{"formula": "orthorhombic TaAl₂", "sg": "Pnma", "xc": "OFR2", "remark": "doubtful: it includes the strain energy of another functional's geometry", "formation energy [eV per atom]": -0.3}
{"formula": "Hg3Zn5S6Te2", "sg": "P3m1", "case": "-0.5% uniaxial strain along [0001]", "xc": "DFT (PBEsol)", "energy relative to the unstrained cell [meV/atom]": 0.165, "uniaxial stress, positive in tension [GPa]": -0.447}